Compound  Case  Functional  Remark  Vacuum level difference between the polar faces (positive minus negative) [eV]
unsupported (011) nanosheet comprising 8 cationic layers of orthorhombic Pca21-HfO2  P ∥ c, 3 HCl(ads) per face, 37 Å² cell  PBEsol on r²SCAN+rVV10 geometries  not checked against measurements; it may have no barrier to the lower form; some molecules are loosely bound and turn easily; sensitive to the arrangement of H; only metastable  -0.61